diamond cubic elemental silicon (space group #227), yttrium interstitial, charge +2, spin 1/2, about C3v symmetry, nucleus: Y with 10 Si at 2.55 to 2.87 Å, part of the defect and with the most spin / r²SCAN on HSE06 geometries / spin-up minus spin-down electron count in the atom's Voronoi cell: 0.173 electrons